Simulation summary

Compound & Space group & Case & Functional & Remark & mh* (harmonic average over directions) [m_0] & measured \\
\hline
15R-SiC & - & uniaxially strained by +1.6% along [1-100] & OFR2 & - & 0.692 & unstrained SiC (α, hexagonal, P63mc): hole mass 1 m_e \\
Bi4Sb2Te9 & Cm & - & r²SCAN+D3(BJ) & - & 0.144 & - \\
HfSi2O6 & C222 & at a pressure of 10 GPa & DFT (PBEsol) & doubtful & 1.605 & - \\
Ag2SbInTe4 & C2 & - & HLE16 & doubtful & 1.112 & - \\